Computed values

Within r²SCAN+D3(BJ)-ATM, Ba<sub>2</sub>In<sub>2</sub>O<sub>5</sub> (C2/m, no. 12) is found to have a conduction-band effective mass of 0.33 m0. Within optB86b-vdW, AgCuCo2O4 (P-6m2) is found to have a conduction-band effective mass of 0.61 m0. Within WC, BaAg<sub>2</sub>SiS<sub>2</sub>Te<sub>2</sub> (C2, no. 5) is found to have a conduction-band effective mass of 0.20 m0. In<sub>2</sub>Ga<sub>2</sub>PSbAs<sub>2</sub> (Pm, no. 6) was studied in HSE03+SOC (remark: doubtful: the gap is so narrow that the bands may be inverted), where its conduction-band effective mass equals 0.03 m0. Cs<sub>3</sub>KS<sub>2</sub> (P-4m2, no. 115) was studied in PBEsol, where its conduction-band effective mass equals 0.35 m0. MgHgS<sub>2</sub> (Pmn2<sub>1</sub>, no. 31) was studied in LDA+SOC, where its conduction-band effective mass equals 0.15 m0. BeCuAgSnTe<sub>4</sub> (I-4, no. 82) was studied in HISS+SOC, where its conduction-band effective mass equals 0.24 m0. Cs<sub>2</sub>SbOF<sub>5</sub> (I4mm, no. 107) was studied in r2SCAN, where its conduction-band effective mass equals 0.77 m0. Within TASK, MgAl<sub>2</sub>Se<sub>4</sub> (P-42m, no. 111) is found to have a conduction-band effective mass of 0.40 m0. Within HSE06, Cd<sub>4</sub>TaNbN<sub>6</sub> (C2, no. 5) is found to have a conduction-band effective mass of 0.49 m0. CsBeBr<sub>3</sub> (Cmc2<sub>1</sub>, no. 36) was studied in PBEsol, where its conduction-band effective mass equals 0.34 m0. YAgSe<sub>2</sub> (P-3m1, no. 164) was studied in mTASK, where its conduction-band effective mass equals 0.63 m0. NaGaIn<sub>2</sub>Cl<sub>6</sub> (R-3, no. 148) was studied in EV93, where its conduction-band effective mass equals 0.76 m0. Within LMBJ, K2WO4 (Fd-3m) (remark: doubtful) is found to have a conduction-band effective mass of 4.91 m0. AlGaPSb (Pmc2<sub>1</sub>, no. 26) was studied in LDA (remark: doubtful: the gap is so narrow that the bands may be inverted), where its conduction-band effective mass equals 0.14 m0. Within AM05, Al<sub>2</sub>Si<sub>2</sub>O<sub>7</sub> (C2/m, no. 12) is found to have a conduction-band effective mass of 0.42 m0.